When the (100) facet of Ca3Pd (Pnma, orthorhombic) (7.7 Å slab) is calculated with r²SCAN (remark: doubtful), the DOS within ~0.2 eV of EF is 0.792 states/eV per atom.

We ran HSE06 on the (100) surface of MgIn2Ga2 (P4/mbm) (7.2 Å film) (remark: doubtful) and found that its DOS within ~0.2 eV of EF is 0.292 states/eV per atom.

When the (100) surface of Mg8Bi (I4/mmm) (14.6 Å film) is calculated with LDA, the DOS within ~0.2 eV of EF is 0.413 states/eV per atom.

When ZrRh5Al4 (P4/mmm) is calculated with HISS, the DOS within ~0.2 eV of EF is 0.167 states/eV per atom.

When the (100) facet of CuMg6Zn (I4/mmm, tetragonal) (8.8 Å slab) is calculated with r²SCAN (remark: doubtful), the DOS within ~0.2 eV of EF is 0.353 states/eV per atom.

We ran r²SCAN on the (100) facet of BaCaPt (P4/nmm, tetragonal) (9.4 Å slab) and found that its DOS within ~0.2 eV of EF is 0.491 states/eV per atom.

When the (100) surface of YCo2AlC (Cmcm) (3.8 Å film) is calculated with LDA (remark: doubtful), the DOS within ~0.2 eV of EF is 0.916 states/eV per atom.

When a thin film exposing the (100) face of GeRu2Ta (with a thickness of about 8 Å, orientation given in the ordered crystal's own axes) is calculated with LDA, the DOS within ~0.2 eV of EF is 0.876 states/eV per atom.

We ran r²SCAN on the (101) surface of Mg2Y3Sc (P4/mmm) (13.9 Å film) and found that its DOS within ~0.2 eV of EF is 1.431 states/eV per atom.

We ran r²SCAN on Ti4MoC4 (I4/m) and found that its DOS within ~0.2 eV of EF is 0.437 states/eV per atom.

When a thin film exposing the (001) face of Co7Nb2 (≈12 Å thick, Co → Ru substitution at the outermost Co sites) is calculated with WC, the DOS within ~0.2 eV of EF is 1.235 states/eV per atom, the spin polarization near EF is -22.58 % and the highest spin moment of any atom is 0.895 μB.

When Ca3Mg4Sc (P4/mmm, tetragonal) is calculated with HSE06, the DOS within ~0.2 eV of EF is 0.691 states/eV per atom.

We ran HSE12s on the (001) facet of AlRu6Ti5 (Immm, orthorhombic) (12.9 Å slab) and found that its DOS within ~0.2 eV of EF is 0.384 states/eV per atom.

When the (100) facet of AlGa2Hf2 (Fdd2, orthorhombic) (9.3 Å slab) is calculated with HSE03, the DOS within ~0.2 eV of EF is 0.520 states/eV per atom.

We ran r2SCAN+rVV10 on the (110) facet of La2NiSn4 (Amm2, orthorhombic) (8.0 Å slab) and found that its DOS within ~0.2 eV of EF is 0.631 states/eV per atom.

When Bi2CaSn2 (R-3m, rhombohedral) is calculated with LDA, the DOS within ~0.2 eV of EF is 0.108 states/eV per atom.

We ran TASK on C2N3Ti3Zr2 (C2/m, monoclinic) and found that its DOS within ~0.2 eV of EF is 0.305 states/eV per atom.

When the (110) facet of Heusler InPd2Ti (4.5 Å slab) is calculated with r2SCAN+rVV10+SOC, the DOS within ~0.2 eV of EF is 0.982 states/eV per atom.

When Hf2PtSi2 (P4/mbm, tetragonal) is calculated with PBEsol, the DOS within ~0.2 eV of EF is 0.415 states/eV per atom, the G_VRH is 97.00 GPa, the polycrystalline Young's modulus (Hill) is 247.9 GPa, the elastic stiffness coefficient c11 is 307.8 GPa, the elastic stiffness coefficient c12 is 130.1 GPa and the elastic stiffness coefficient c13 is 139.7 GPa.

We ran PBEsol on Fe8Ir (I4/mmm) and found that its DOS within ~0.2 eV of EF is 0.913 states/eV per atom, its spin polarization near EF is 30.11 %, its G_VRH is 99.66 GPa, its polycrystalline Young's modulus (Hill) is 258.7 GPa, its elastic stiffness coefficient c11 is 293.0 GPa and its elastic stiffness coefficient c12 is 172.7 GPa.

When the (101) facet of BaCu2P2 (I4/mmm, tetragonal) (11.3 Å slab) is calculated with PBEsol, the DOS within ~0.2 eV of EF is 0.532 states/eV per atom.

We ran r2SCAN+rVV10 on the (010) facet of Co2MoSi3Ti3 (Amm2, orthorhombic) (5.4 Å slab) and found that its DOS within ~0.2 eV of EF is 0.634 states/eV per atom, its spin polarization near EF is 16.30 % and its highest spin moment of any atom is 1.573 μB.

We ran r²SCAN on MgPt2SrTi (I-4m2, tetragonal) and found that its DOS within ~0.2 eV of EF is 0.794 states/eV per atom.

When the (010) facet of Ba3LaO4 (C2/m, monoclinic) (3.8 Å slab) is calculated with r²SCAN, the DOS within ~0.2 eV of EF is 0.356 states/eV per atom.